DFT results

We ran r2SCAN + SOC on InLaS3 (Pnma) (remark: The undoped crystal's own electrons and holes change the coefficient by 10 μV/K or more up to 10¹⁸ per cm³ at 900 K, and the second set's often at heavier doping and lower temperature too. Those values hang on the gap, and on giving electrons and holes the same relaxation time. r2SCAN usually makes a gap too narrow. HSE06 gives these bands a gap of 1.79 eV) and found that its undoped conductivity σ along lattice vector a divided by scattering time τ at 900 K is 0.0028 ×10¹⁸ per Ω m s, its intrinsic σ/τ along b at 900 K is 0.0062 ×10¹⁸ per Ω m s and its undoped electrical conductivity over relaxation time along the c axis at 900 K is 0.0013 ×10¹⁸ per Ω m s.
When Ba2ZnSbP (P21/m) is calculated with r2SCAN + SOC (remark: The undoped crystal's own electrons and holes change the coefficient by 10 μV/K or more up to 10¹⁸ per cm³ at 600 K and up to 10¹⁹ at 900 K, and the second set's often at heavier doping and lower temperature too. Those values hang on the gap, and on giving electrons and holes the same relaxation time. r2SCAN usually makes a gap too narrow. HSE06 gives these bands a gap of 0.92 eV), the intrinsic σ/τ at 600 K is 0.019 ×10¹⁸ per Ω m s and the intrinsic σ/τ at 900 K is 0.26 ×10¹⁸ per Ω m s.
We ran r2SCAN + SOC on Pd2Ni2Ti2ZrAs4 (Pm) (remark: The undoped crystal's own electrons and holes change the coefficient by 10 μV/K or more up to 10²⁰ per cm³ at 300 K, up to 10²¹ at 600 K and up to 10²¹ at 900 K, and the second set's often at heavier doping and lower temperature too. Those values, of which some even have their sign reversed, hang on the overlap, and on giving electrons and holes the same relaxation time. r2SCAN can close a real gap. HSE06 gives these bands no gap) and found that its intrinsic conductivity per relaxation time σ/τ at room temperature along the least conductive axis is 6.7 ×10¹⁸ per Ω m s, its intrinsic conductivity per relaxation time σ/τ at 600 K along the least conductive axis is 9.7 ×10¹⁸ per Ω m s and its intrinsic conductivity per relaxation time σ/τ at 900 K along the least conductive axis is 12 ×10¹⁸ per Ω m s.
We ran r2SCAN + SOC on AgCd2AlO4 (I-42m) (remark: The undoped crystal's own electrons and holes change the coefficient by 10 μV/K or more up to 10¹⁸ per cm³ at 300 K, up to 10²⁰ at 600 K and up to 10²⁰ at 900 K, and the second set's often at heavier doping and lower temperature too. Those values, of which some even have their sign reversed, hang on the gap, and on giving electrons and holes the same relaxation time. r2SCAN usually makes a gap too narrow. HSE06 gives these bands a gap of 1.34 eV) and found that its undoped conductivity σ along lattice vector a divided by scattering time τ at room temperature is 0.033 ×10¹⁸ per Ω m s, its undoped conductivity σ along lattice vector a divided by scattering time τ at 600 K is 0.90 ×10¹⁸ per Ω m s, its undoped conductivity σ along lattice vector a divided by scattering time τ at 900 K is 3.0 ×10¹⁸ per Ω m s, its undoped electrical conductivity over relaxation time along the c axis at room temperature is 0.032 ×10¹⁸ per Ω m s, its undoped electrical conductivity over relaxation time along the c axis at 600 K is 0.85 ×10¹⁸ per Ω m s and its undoped electrical conductivity over relaxation time along the c axis at 900 K is 2.8 ×10¹⁸ per Ω m s.